First-principles data

crystal  space group  system  method  remark  result
C  Fd-3m  N on C's site  HSE  this method missed its lab check on levels  ZPL energy for hole capture by the 0 charge state 3.45 eV; relaxation energy for hole capture in charge state 0 1.36 eV; mean phonon energy ħω for hole capture at q = 0 72 meV; lower bound on the Huang–Rhys factor S for hole capture in charge state 0 18.9; classical activation barrier to radiationless hole capture at a centre of charge 0 0.80 eV; luminescence peak if a centre of charge 0 captures a hole radiatively 2.09 eV
4H-SiC  P63mc  Rh on C's site, on the 2a site with 4 Si neighbours at a mean 1.89 Å  HSE  a charge may not be stable  ZPL energy for hole capture by the 0 charge state 2.46 eV; relaxation energy for hole capture in charge state 0 0.89 eV; mean phonon energy ħω for hole capture at q = 0 51 meV; classical activation barrier to radiationless hole capture at a centre of charge 0 0.70 eV; luminescence peak if a centre of charge 0 captures a hole radiatively 1.57 eV; PL band width W(300 K) for hole capture by the 0 state 0.58 eV
rutile SnO2  -  point defect Au_Sn  DD-RSH-CAM  a lower state may be missing  ZPL energy for hole capture by the 0 charge state 2.57 eV; relaxation energy for hole capture in charge state 0 1.24 eV; mean phonon energy ħω for hole capture at q = 0 61 meV; lower bound on the Huang–Rhys factor S for hole capture in charge state 0 20.1; classical activation barrier to radiationless hole capture at a centre of charge 0 0.36 eV; luminescence peak if a centre of charge 0 captures a hole radiatively 1.34 eV
CuAu-ordered Ga0.5Al0.5As  -  point defect Ta_i, an ordered alloy  DD-RSH-CAM  a lower state may be missing; this method missed its lab check on levels  no-phonon line energy for electron trapping by the defect in charge state +2 1.06 eV; relaxation energy E_rel (electron capture, initial charge +2) 0.17 eV; mean phonon energy of the q → q − 1 electron-capture transition with q = +2 26 meV; lower limit of the Huang-Rhys parameter for electron capture at q = +2 6.7; classical barrier for nonradiative electron capture in the +2 charge state 1.15 eV; vertical emission energy for radiative electron capture by the +2 state 0.89 eV
sinoite (Si2ON2)  -  point defect Nb_Si  DD-RSH-CAM  this method missed its lab check on levels  no-phonon line energy for electron trapping by the defect in charge state +1 4.13 eV; relaxation energy E_rel (electron capture, initial charge +1) 0.98 eV; mean phonon energy of the q → q − 1 electron-capture transition with q = +1 116 meV; lower limit of the Huang-Rhys parameter for electron capture at q = +1 8.4; classical barrier for nonradiative electron capture in the +1 charge state 2.55 eV; vertical emission energy for radiative electron capture by the +1 state 3.15 eV
zinc-blende GaP  F-43m  Hf on Ga's site  r2SCAN with HSE06 band edges + a polaron self-interaction correction  a charge may not be stable; this method missed its lab check on levels  ZPL energy for hole capture by the 0 charge state 1.49 eV; relaxation energy for hole capture in charge state 0 0.11 eV; PL band width W(300 K) for hole capture by the 0 state 0.18 eV
B-Ta2O5  -  point defect Sn_Ta  HSE  not checked against measurements  no-phonon line energy for electron trapping by the defect in charge state 0 3.83 eV; relaxation energy E_rel (electron capture, initial charge 0) 1.57 eV; mean phonon energy of the q → q − 1 electron-capture transition with q = 0 51 meV; lower limit of the Huang-Rhys parameter for electron capture at q = 0 30.7; classical barrier for nonradiative electron capture in the 0 charge state 0.82 eV; vertical emission energy for radiative electron capture by the 0 state 2.26 eV
zinc-blende ZnSe  -  point defect Ti_Zn  HSE  this method missed its lab check on levels  ZPL energy for hole capture by the 0 charge state 1.38 eV; relaxation energy for hole capture in charge state 0 0.28 eV; mean phonon energy ħω for hole capture at q = 0 25 meV; lower bound on the Huang–Rhys factor S for hole capture in charge state 0 11.2; classical activation barrier to radiationless hole capture at a centre of charge 0 1.07 eV; luminescence peak if a centre of charge 0 captures a hole radiatively 1.10 eV